DFT results

transition-state theory on rev-vdW-DF2//r²SCAN+rVV10 (no better than guessing on published processes) gives the initial uptake of tricarbonyl(trimethylenemethane)ruthenium after the inhibitor trimethoxy(propyl)silane (100 Pa; a layer with a one-molecule gap in each cell wherever it stays) on TiN(111) with a full O layer on the sites of the next N layer and one third of the O terminated by H, versus amorphous SiO2 (4.1 OH/nm²) (under 10 Pa of precursor) (remark: this method missed its lab check on sticking probabilities; first steps on ideal surfaces, not a film's selectivity; one patch of a glass that a learned potential made; the limits are for a further step that takes 1 s or no time; the reference surface relaxed to a lower form; the slab has a lower form; this approach missed its lab check on selectivity; uptake on oxidised TiN is rough) a lower limit of log10 of the uptake rate on oxidised TiN over that on SiO2 (250 °C) of -6.4, a lower limit of log10 of the uptake rate on oxidised TiN over that on SiO2 (350 °C) of -7.0, a upper limit of log10 of the uptake rate on oxidised TiN over that on SiO2 (250 °C) of -4.0 and a upper limit of log10 of the uptake rate on oxidised TiN over that on SiO2 (350 °C) of -0.8.